crystal, space group, theory, result
orthorhombic SnSr₂S₅, P2₁2₁2, DFT-r2SCAN, ⟨q_Bader⟩(Sr) 1.55 e; ⟨q_Bader⟩(Sn) 1.62 e; ⟨q_Bader⟩(S) -0.95 e
monoclinic RhCo₂Te₆, C2/m, DFT-r2SCAN, interband ε2 at 0.5 eV 22; interband ε2 at 0.75 eV 23; interband ε2 at 1 eV 23; interband ε2 at 1.25 eV 20; interband ε2 at 1.5 eV 25; interband ε2 at 2 eV 26